Within LAK on r2SCAN geometries, an O atom (bonded to 3 In and 1 Ga; 3.63 Å from the defect) at interstitial H (charge +1; as a hydroxyl; nearest metals In at 2.5 Å, In at 2.6 Å, In at 2.8 Å, In at 2.9 Å and In at 2.9 Å) in amorphous In-Ga-O with In:Ga = 3:1 (remark: such values missed their lab check; a learned potential made the glass) is found to have a ¹⁷O quadrupole coupling C_Q (eQV_zz/h) of 3.55 MHz.